Computed values

r²SCAN with semicore states run on amorphous InGaZnO4 (cooled at 3 K/ps), O atom (bonded to 2 In and 1 Zn at 1.89 to 2.14 Å), defect-free, quenched sample 4 (remark: such values missed their lab check; a learned potential made the glass) finished: ¹⁷O QCC (C_Q) = 5.44 MHz
rev-vdW-DF2//r²SCAN+rVV10 run on SiHMe3 adsorbed on β-Si3N4(0001) with 6.0 OH and 6.0 NH per nm², molecular adsorbate, areal density 0.67 nm⁻² (remark: not checked against measurements; the surface is metastable, as it has a lower form) finished: adsorption energy E_ads (negative = exothermic) = -0.49 eV